r2SCAN+rVV10 predicts that the reaction SiHCl3(g) → SiCl3* + H* (dissociative adsorption) at facing atoms of two dimer rows (bare Si and bare Si) on adsorbate-free Si(001)-(2 × 1) (in-plane supercell area of 2.36 nm²) (remark: a bare dimer is flat rather than buckled in some state; its k-points omit Γ, so the gap may be too wide) has a highest occupied level of the slab (before the step, relative to vacuum) of -5.35 eV and a lowest unoccupied level of the slab (before the step, relative to vacuum) of -4.77 eV. r2SCAN meta-GGA gives a Ga atom (bonded to 5 O; to 4 O without the defect; 2.54 Å from the defect) at interstitial H (charge -1; as a hydroxyl; nearest metals Ga at 2.5 Å, Ga at 2.5 Å, Ga at 2.6 Å, Ga at 3.0 Å and Ga at 3.1 Å) in amorphous oxide of Ga and Zn in the atomic ratio 2:1 (remark: such values missed their lab check; a learned potential made the glass; metals trap two of the electrons; includes a lasting rearrangement of the glass) a quadrupole coupling C_Q of ⁷¹Ga of -7.5 MHz and a field-gradient asymmetry η of 0.68. rev-vdW-DF2 predicts that the reaction MoH2(NH3)Cp2* → MoH2Cp2* + NH3* on Mo/N-terminated β-Mo2N(001) (remark: the barrier may be far too high, as the path may not begin at the reactant's lowest pose) has a Mo-N distance in the transition state (breaking bond) of 3.01 Å, a magnitude of the transition state's imaginary frequency (rigid slab) of 154 cm-1, a net Bader charge on the adsorbate in the transition state of -1.25 e and a zero-point correction to the forward barrier of 0.01 eV. transition-state theory with Eckart tunneling on PW6B95-D3(BJ)//ωB97X-D3(BJ) predicts that oxygen atom transfer between PtCl2(CO)2 and N2O to give PtOCl2(CO)2 and N2 in the gas phase (remark: the same calculation in ωB97M-V missed its lab check on rates; a lower saddle may exist; needs a change of spin, so may be far slower; a path in another spin may be far faster; strong spin-orbit coupling is left out; a far lower saddle may exist) has a log10 of the rate constant in cm³ molecule⁻¹ s⁻¹ (100 °C, triplet path, high-pressure limit) of -56.1, a log10 of the rate constant in cm³ molecule⁻¹ s⁻¹ (200 °C, triplet path, high-pressure limit) of -46.8, a log10 of the rate constant in cm³ molecule⁻¹ s⁻¹ (300 °C, triplet path, high-pressure limit) of -40.8 and a log10 of the rate constant in cm³ molecule⁻¹ s⁻¹ (400 °C, triplet path, high-pressure limit) of -36.5. HSE06 hybrid DFT predicts that Ru_i in orthorhombic GeAsSe (No. 52) (remark: a lower state may be missing; the guest may have taken a host atom's site; a charge may not be stable; a further charge may be stable; this method missed its lab check) has a lowest stable charge of -2 e. PBEsol on HSE06 geometries gives the Al_Zr-N_O associate in HZO (HfZrO4) (No. 7) (polar orthorhombic phase, Hf and Zr in alternate (001) planes, charge -1, spin 1/2, on the O site with 1 Hf and 2 Zr at a mean 2.11 Å, about C1 symmetry, nucleus: O with 2 Hf at 2.05 to 2.12 Å and 1 Zr at 2.16 Å, 2.88 Å from the atom with the most spin) an isotropic ¹⁷O hyperfine coupling a of -6.90 MHz, an axial ¹⁷O hyperfine coupling b (A∥ = a + 2b) of -3.87 MHz, a quadrupole coupling eQVzz/h of ¹⁷O of 1.62 MHz and a net spin on the atom (in its Voronoi cell) of 0.023 electrons. detailed balance with unit sticking on optB88-vdW//rev-vdW-DF2 predicts that N2 on Al/Cu-terminated η2-CuAl(001) (axis setting b < c < a) (remark: the same calculation in rev-vdW-DF2 missed its lab check on binding energies) has a log10 of the desorption rate constant in s⁻¹ (200 °C) of 12.6, a log10 of the desorption rate constant in s⁻¹ (300 °C) of 12.9 and a log10 of the desorption rate constant in s⁻¹ (400 °C) of 13.1. ωB97M-V/SMD//B3LYP-D4 with no outer waters predicts that [Ge(C6H5O7)]⁻ in aqueous solution (distorted trigonal pyramidal, singlet, ligand bound by 1 alcohol O and 2 carboxyl O, protonated at carboxyl O; ligand, in any protonation state: citrate) has a Wiberg bond order from Ge to the ligand's alcohol O of 0.64, a lowest Wiberg bond order from Ge to the ligand's carboxyl O of 0.53 and a highest Wiberg bond order from Ge to the ligand's carboxyl O of 0.54. ωB97M-V//ωB97X-D3(BJ) predicts that gaseous GaCl2(NiPr2) (name: dichloro(diisopropylamido)gallium) has a N 2p share of the orbital emptied by vertical ionization of 70 %, a C 2p share of the orbital emptied by vertical ionization of 15 %, a Ga 4p share of the orbital emptied by vertical ionization of 5 % and a root-mean-square radius of the orbital emptied by vertical ionization of 1.7 Å. HSE06 (partly with r2SCAN force constants) + T-matrix gives interstitial H in diamond-cubic Ge (Fd-3m) (charge -1) (remark: not checked against measurements; from a small supercell, whose images affect the defect strongly) a lowest resonant phonon-scattering frequency (sharp or broad, from the scattering phase shifts) of 1.9 THz. HSE06 hybrid DFT predicts that a near-interface O vacancy with incorporated S in the HfO2/Si(001) stack (0.3 Å into amorphous HfO2 from interface 1, the upper Si(001) face against HfO2) (remark: one site in one model) has a net spin moment (charge state +1) of 1 μB, a length of the S atom's shortest bond, to Si (charge state +1) of 2.135 Å, an intrinsic atomic orbital (IAO) charge of the S atom (charge state +1) of -0.39 e and a largest Hirshfeld spin of one atom, on Si (charge state +1) of 0.51 μB. DFT-LDA gives the polar Pca2₁ phase of ZrO2 with 6.25 cat.% La and compensating vacancies on 1.56% of O sites (biaxially strained (+2%) (111) film, single Zr30La2O63 SQS, coherent polarization reversal, O-crossing path through Pbcm (cation planes traversed)) (remark: the same calculation in r2SCAN+rVV10 missed its lab check; real films switch at far lower fields) an intrinsic coercive field from the path's steepest slope (forward) of 17.4 MV/cm and an intrinsic coercive field from the path's steepest slope (backward) of 15.9 MV/cm. CCSD(T)//ωB97X-D3(BJ) predicts that the gas-phase dissociative ionization e⁻ + CrCpF → CrF⁺ + Cp + 2 e⁻ (remark: not checked against measurements) has a thermochemical threshold energy at 0 K of 11.43 eV. DD-RSH-CAM predicts that Rh_Nb in ζ-niobium(V) oxide (remark: a further charge may be stable) has a highest stable charge of 2 e and a lowest stable charge of -2 e. B2GP-PLYP-D3(BJ)//ωB97X-D3(BJ) gives the gas-phase dissociative electron attachment e⁻ + Cu(nacnac)(CNMe) → Cu(CNMe) + nacnac⁻ (CNMe: methyl isocyanide, nacnac: N,N'-dimethyl-2,4-pentanediiminato) (remark: not checked against measurements) a thermochemical threshold energy at 0 K of 2.84 eV. PBE0-D3(BJ)/SMD//B3LYP-D4 predicts that the aqueous-phase reaction between NH2OH and Ge(OH)(SiH3)3 forming Ge(OH)(ONH2)(SiH3)2 and SiH4 (purely implicit solvation in pure water, undissociated molecules at 1 M) (remark: checked against only a few measurements) has a Gibbs energy of reaction at 25 °C of -2.0 kJ/mol. PBEsol ΔSCF on r2SCAN+rVV10 geometries predicts that a C atom (bonded to 3 H and C; one of 2 alike) of intact adsorbed SiH3(NEt2) on p(2×2)-O/Ir(111) (0.25 ML, fcc hollow) (at a coverage of 0.98/nm²) (remark: not checked against measurements; at best metastable, as a reacted form is lower) has a core-level C 1s binding-energy shift (relative to C bonded to 3 H and C in gaseous SiH3(NEt2), after adding the adsorbate-free surface's work function) of -0.65 eV. PBE0-D3(BJ)/SMD//B3LYP-D4 gives H2O2-mediated Ga-N cleavage of cluster GaCl2(H2O)-NHGa(OH)2(H2O) (modelling GaN) in aqueous solution, O-O bond kept (3 additional explicit H₂O, etchant at 1 mol L⁻¹, path starting with binding of the new group at the metal center) (remark: this method missed its lab check; includes the metal's uptake of water; the metal may hold too few waters; forms with a further bridge, which can be much lower, were left out) a Gibbs energy of the reactant complex relative to the separated reactants (25 °C) of -2.2 kJ/mol, a Gibbs energy of the first transition state relative to the separated reactants (Ga-O forms and H transfer, 25 °C) of 31.9 kJ/mol, a Gibbs energy of the intermediate relative to the separated reactants (with the bond whole and a new group other than water on the metal, 25 °C) of -4.8 kJ/mol, a Gibbs energy of the second transition state relative to the separated reactants (Ga-N breaks, 25 °C) of 78.3 kJ/mol and a Gibbs energy of the product complex relative to the separated reactants (25 °C) of -9.5 kJ/mol. r2SCAN+rVV10 predicts that one He atom in a-LaAlO3 (at one cell's bottleneck, in a ring of 2 Al, 2 La and 4 O atoms, centred 1.83 Å from the nearest atom of the undisturbed glass, closest contact He to O 2.09 Å) (remark: not checked against measurements; a learned potential made the glass; the top is approximate, as no saddle converged) has a barrier to permeation (highest point of the easiest path through the glass, relative to the free gas) of 1.41 eV, a barrier to diffusion (highest point of the easiest path through the glass, relative to the lowest site) of 1.24 eV and a zero-point correction to the barrier to permeation of 0.07 eV. PBEsol on HSE06 geometries gives Os_Ti in tetragonal STO (No. 140) (charge -1, spin 1/2, about C4h symmetry, nucleus: Ti with 6 O at 1.90 to 1.99 Å, 3.89 Å from the atom with the most spin, mean of 4 alike) (remark: not checked against measurements; some of the distortion may be the host's own) a quadrupole coupling eQVzz/h of ⁴⁷Ti of 3.49 MHz. optB88-vdW//rev-vdW-DF2 predicts that the reaction Ru(C6H6)(chd)* → Ru(C6H6)* + chd* on Ru(10-15) precovered with 5.9 CO per nm² (1.69 nm² cell, chd: 1,3-cyclohexadiene) (remark: the same calculation in rev-vdW-DF2 missed its lab check on clean surfaces' barriers; the barrier may be too high, as the path starts above the reactants' lowest state; any barrier to entering the layer is left out; DFT didn't follow the whole path) has an energy of the transition state relative to the gas-phase reactant of -1.88 eV. r2SCAN + T-matrix and Boltzmann transport gives Nb_In in indium arsenide (InAs) (charge state +1, 1 unpaired electron, free-carrier scattering neglected) (remark: this method missed its lab check on dopants that give free carriers; the defect's scattering is probably a little low; leaves out scattering by the defect's spin or reorientation; the host's gap nearly or wholly closes in this functional; sensitive to a small gap between the defect's levels) a threshold defect concentration (lowering the lattice thermal conductivity at 300 K by 10%) of 1.2e+19 cm⁻³ and a threshold defect concentration (lowering the lattice thermal conductivity at 300 K by 50%) of 2e+20 cm⁻³. harmonic transition-state theory on rev-vdW-DF2 gives the transfer of the cyclo[CCHCHCHCH] ligand from adsorbed Co(cyclo[CCHCHCHCH])(CO)2 to the Al/Co-terminated CoAl(110) surface to leave adsorbed Co(CO)2 (remark: this method missed its lab check on barriers; a ligand is bound by another atom than usual; no saddle, and the path may rise further) a log10 of the backward rate constant in s⁻¹ (300 °C, per site at unit coverages) of 6.3. HSE06 hybrid DFT gives vanadium (V, which isn't a vacancy) on Si's site next to interstitial H in 4H-SiC (P63mc) (in its lowest form at each charge) (remark: not checked against measurements) a relaxation volume (charge 0) of 7.9 Å³, a slope of the formation energy with tensile biaxial strain in the (001) plane (charge 0) of -254 meV/%, a slope of the formation energy with tensile strain under uniaxial stress along [100] (charge 0, minimum over orientations) of -107 meV/% and a slope of the formation energy with tensile strain under uniaxial stress along [100] (charge 0, maximum over orientations) of -97 meV/%.